DFT results

Task: estimate the hybrid DFT (HSE06) result for N on Si's site next to Zn on Si's site in diamond cubic Si in Fd-3m (in its lowest form at each charge).
Answer: relaxation volume (charge 0) -22.1 Å³, slope of the formation energy with tensile biaxial strain in the (001) plane (charge 0, minimum over orientations) 128 meV/%, slope of the formation energy with tensile biaxial strain in the (001) plane (charge 0, maximum over orientations) 192 meV/%, slope of the formation energy with tensile strain under uniaxial stress along [110] (charge 0, minimum over orientations) 49 meV/% and slope of the formation energy with tensile strain under uniaxial stress along [110] (charge 0, maximum over orientations) 130 meV/%

Task: estimate the DFT (r2SCAN) result for interstitial Mg in 4H-SiC in P63mc (in the lowest form on its migration path) (remark: not checked against measurements).
Answer: relaxation volume (charge +2, Fermi level at the valence band top) 10.6 Å³ and relaxation volume (charge +2, Fermi level at the conduction band bottom) 11.3 Å³

Q: What does DFT (r2SCAN) give for Si at the Hf position (Si_Hf) in hafnium dioxide in No. 29 (lowest formation energy configuration for each q) (remark: not checked against measurements)?
A: The relaxation volume (charge -1, Fermi level at the valence band top) is 3.1 Å³ and the relaxation volume (charge -1, Fermi level at the conduction band bottom) is 1.3 Å³.

Q: What does DFT (r2SCAN) give for interstitial Pt in alpha-Al2O3 in R-3c (in its lowest form at each charge) (remark: not checked against measurements)?
A: The relaxation volume (charge 0) is 25.3 Å³, the slope of the formation energy with tensile biaxial strain in the (001) plane (charge 0) is -512 meV/%, the slope of the formation energy with tensile strain under uniaxial stress along [100] (charge 0, minimum over orientations) is -195 meV/% and the slope of the formation energy with tensile strain under uniaxial stress along [100] (charge 0, maximum over orientations) is -172 meV/%.